Computed values

Formula  Symmetry  Case  Functional  Remark  Result
PtNiPb2O6  R3  -  DFT-HSE06  doubtful: it includes the strain energy of another functional's geometry  ΔE_f -0.85 eV per atom
Ti2MoSi2  P4/mbm  -  DFT-HSE06  -  bulk modulus B 191 GPa
MgWSe4  P2/c  -  DFT (LDA)  doubtful: it includes the strain energy of another functional's geometry  ΔE_f -0.45 eV per atom
NiAg₃Cu₄  #25  -  EAM (force field)  -  bulk modulus B 114 GPa
TaTiW2  P4/mmm  -  EAM (force field)  -  V/N 16.7 Å^3/atom
NbSn₂PtTe₇Se  #6  -1.5% uniaxial strain along [001]  MS1  -  density of states N(E) averaged over approximately E_F ± 0.4 eV 0.512 states/eV per atom
ordered MgBeS₁.₅Te₀.₅  #47  -  DFT-r2SCAN  -  V/N 17.2 Å^3/atom
CO₂  #205  -1.5% uniaxial strain along [110]  HSE06+D3  -  theoretical E_g 8.55 eV